Simulation summary

α-quartz SiO<sub>2</sub>(0001) surface with 9.7 geminal OH groups per nm², etch step (*O)SiF3 + ClF3(g) → *OClF2 + SiF4(g) (ClF3 breaking the last Si-O back bond; once the site has reacted with 1 HF), simulation cell of 1.44 nm² / transition-state theory on HSE06-D3(BJ)//r2SCAN+rVV10 with a ωB97M-V cluster correction (remark: r2SCAN+rVV10 missed its lab check on barriers; a lower path may exist) / log10 of the rate of passage through the TS in s⁻¹ per free site from the gas-phase reactant at 1 Torr and 25 °C -20.1 / log10 of the rate of passage through the TS in s⁻¹ per free site from the gas-phase reactant at 1 Torr and 250 °C -11.6 / log10 of the rate of passage through the TS in s⁻¹ per free site from the gas-phase reactant at 1 Torr and 600 °C -7.0 / log10 of the elementary-step rate constant in s⁻¹ from the adsorbed state at T = 25 °C -13.4 / log10 of the elementary-step rate constant in s⁻¹ from the adsorbed state at T = 250 °C -3.2 / log10 of the elementary-step rate constant in s⁻¹ from the adsorbed state at T = 600 °C 2.2